{"compound": "Zr2Pt2GaBi", "space_group": "I-42d, no. 122", "system": "(110) facet, 8.9 Å film", "method": "r²SCAN", "E_surf [J/m^2]": 1.67}
{"compound": "VCo2NiSi5", "space_group": "P3m1", "system": "(11-20) surface, 3.8 Å film", "method": "BEEF-vdW", "remark": "doubtful: it includes the strain energy of another functional's geometry", "E_surf [J/m^2]": 1.81}